InGa3Sb4 [Pmm2], neutral Ga_{Sb} (next to 4 Ga), simulation box of 32 atoms by DFT (r2SCAN) => average outward breathing displacement of the defect's nearest neighbours -0.198 Å, greatest distance moved by any host atom 0.201 Å
Ti3Au4 [I4/mmm], neutral Vac_{Au} (10-fold site), simulation box of 35 atoms by DFT (r2SCAN) => average outward breathing displacement of the defect's nearest neighbours -0.075 Å, greatest distance moved by any host atom 0.109 Å
KYIn2I6 [R3], neutral Vac_{I} (4-fold site), simulation box of 30 atoms by hybrid DFT (HSE06) => average outward breathing displacement of the defect's nearest neighbours 0.605 Å, greatest distance moved by any host atom 3.356 Å
Ta2Pt9Ag [P4/mmm], neutral Vac_{Pt} (site 4 of 4), simulation box of 24 atoms by DFT (r2SCAN) => average outward breathing displacement of the defect's nearest neighbours -0.043 Å, greatest distance moved by any host atom 0.178 Å
ZrTi4Se10 [P-3m1], neutral Vac_{Se} (site 3 of 5), simulation box of 45 atoms by r2SCAN+D3(BJ) => average outward breathing displacement of the defect's nearest neighbours 0.326 Å, greatest distance moved by any host atom 0.354 Å
In7GaP6As2 [Pm], neutral As_{P} (site 1 of 6), simulation box of 32 atoms by DFT (r2SCAN) => average outward breathing displacement of the defect's nearest neighbours 0.051 Å, greatest distance moved by any host atom 0.057 Å
Rb2Pt3S4 [Fmmm], neutral Vac_{Pt} (site 2 of 2), simulation box of 36 atoms by DFT (r2SCAN) => average outward breathing displacement of the defect's nearest neighbours 0.300 Å, greatest distance moved by any host atom 0.433 Å
Ba2MnZn2As2O2 [I4/mmm], neutral Vac_{As}, simulation box of 36 atoms by DFT (PBEsol) => average outward breathing displacement of the defect's nearest neighbours -0.226 Å, greatest distance moved by any host atom 0.241 Å
TaNi6Zn [P-6m2], neutral Zn_{Ni} (site 1 of 2), simulation box of 24 atoms by DFT (r2SCAN) => average outward breathing displacement of the defect's nearest neighbours 0.020 Å, greatest distance moved by any host atom 0.094 Å
BaIn2Te4 [I422], neutral Te-on-In antisite, 28-atom cell by hybrid DFT (HSE06) => average outward breathing displacement of the defect's nearest neighbours 0.178 Å, greatest distance moved by any host atom 0.230 Å
Pd2AuSi4 [R-3m], neutral Pd-on-Si antisite (6-fold site), 28-atom cell by DFT (r2SCAN) => average outward breathing displacement of the defect's nearest neighbours 0.152 Å, greatest distance moved by any host atom 0.425 Å
PtCu5 [Cm], neutral Cu_{Pt}, simulation box of 36 atoms by DFT (r2SCAN) => average outward breathing displacement of the defect's nearest neighbours -0.034 Å, greatest distance moved by any host atom 0.050 Å
Ca2Cu4ZnGa3 [P-4m2], neutral Vac_{Ga} (5-fold site), simulation box of 30 atoms by DFT (r2SCAN) => average outward breathing displacement of the defect's nearest neighbours -0.124 Å, greatest distance moved by any host atom 0.395 Å
MgZn2Se2Te [P3m1], neutral Vac_{Te} (next to 4 Zn), simulation box of 48 atoms by hybrid DFT (HSE06) => average outward breathing displacement of the defect's nearest neighbours -0.117 Å, greatest distance moved by any host atom 1.269 Å
Ti3Ta2Al2C3 [R3m], neutral Vac_{C} (site 3 of 3), simulation box of 40 atoms by DFT (r2SCAN) => average outward breathing displacement of the defect's nearest neighbours 0.045 Å, greatest distance moved by any host atom 0.071 Å
BaRu2BP [I4mm], neutral Ru_{P}, simulation box of 25 atoms by DFT (r2SCAN) => average outward breathing displacement of the defect's nearest neighbours -0.062 Å, greatest distance moved by any host atom 0.302 Å